Simulation summary

Compound, Symmetry, Method, Hole effective mass mh* harmonically averaged over directions [m0]
K4SnPbSe2Te2, #6, rev-vdW-DF2, 0.552